DFT results

With HSE06, we obtain for cubic tin(IV) oxide [Pa-3, No. 205] a magnetization M of 0.0 Bohr magnetons per atom.